2H-AlN, substitutional Ag on the Al site, charge +1, spin 3/2, about C3v symmetry, nucleus: Al with 4 N at 1.87 to 1.90 Å, 3.13 Å from the atom with the most spin, mean of 3 alike
functional: HSE06
remark: the isotropic part lacks core polarization
smallest-magnitude principal component of A(²⁷Al): -3.95 MHz
intermediate-magnitude principal value of the ²⁷Al hyperfine tensor: -5.07 MHz
aluminum-27 A-tensor principal value with the largest magnitude: -5.41 MHz

α-Al2O3, substitutional N on the O site paired with substitutional F on the O site, charge -1, spin 1/2, about C1 symmetry, nucleus: Al with 5 O at 1.87 to 2.11 Å, with the most spin
functional: HSE06
remark: this charge is never the stable one; the isotropic part lacks core polarization
smallest-magnitude principal component of A(²⁷Al): 1586 MHz
intermediate-magnitude principal value of the ²⁷Al hyperfine tensor: 1588 MHz
aluminum-27 A-tensor principal value with the largest magnitude: 1690 MHz